Task: estimate the DFT-LDA result for NaMoIn2F6 [#123] (P4/mmm atomic arrangement with 67% mixed pairs).
Answer: net magnetization 0.3 μB/atom